formula	case	functional	remark	result
gas-phase dissociative ionization e⁻ + ZrF2(NMe2)2 → ZrF2(NMe2)⁺ + NMe2 + 2 e⁻	-	B2GP-PLYP-D3(BJ)//ωB97X-D3(BJ)	not checked against measurements	thermochemical threshold energy at 0 K 10.49 eV
O adatom on Mo(110) already carrying 7.1 CO species/nm²	1.12 nm² cell	rev-vdW-DF2	this method missed its lab check on clean surfaces	formation energy (against H2O(g) and H2(g)) -1.61 eV; change in adsorption energy from the clean surface (positive if weaker) 0.22 eV
the gas-phase dissociative electron attachment e⁻ + iPrCpH → C7H9⁻ (SMILES C[CH]C1=CC=CC1) + CH3	parent molecule: 1-isopropylcyclopentadiene	CCSD(T)//ωB97X-D3(BJ)	not checked against measurements	thermochemical threshold energy at 0 K 2.41 eV
gaseous Nb(NMe2)3⁻	quartet, anion of: tris(dimethylamido)niobium	ωB97X-D3(BJ)	a ground state's spin is unsure	zero-point energy 6.545 eV
gas-phase dissociation CF3CF2CHF2⁻ (much stretched) → n-C3F7⁻ + H	parent molecule: 1,1,1,2,2,3,3-heptafluoropropane	ωB97M-V//ωB97X-D3(BJ)	not checked against measurements; the ion is at best metastable	dissociation energy at 0 K 2.11 eV
monoclinic HfO₂	Si dopant on a Hf site, charge 0, atom: O with 3 Hf at 2.06 to 2.16 Å, 2.8 Å from the defect	r²SCAN	-	Bader charge of O (ground state) -1.31 e; change in the Bader charge of O (from the perfect crystal) 0.04 e
Cl-adsorbed InP(110) (θ = 4.1 Cl/nm², initially adsorbate-free surface)	removal of one surface atom as InCl(g), 1.47 nm² cell	r²SCAN+rVV10	not checked against measurements; a rebuilt layer, which a real surface needn't reach; an upper bound	removal energy (at the easiest site found, with any ligands taken from the surface) 2.62 eV
polar Pca2₁ phase of HfO₂ with 3.12 cat.% Mg and compensating vacancies on 1.56% of O sites	(001) film at -2% biaxial strain, one quasi-random Hf31MgO63 cell, uniform polarization reversal with oxygen crossing the cation planes, through Pbcm	r²SCAN+rVV10	-	volume per cation site (at the transition state) 32.07 Å³; calculated band gap (at the transition state) 4.01 eV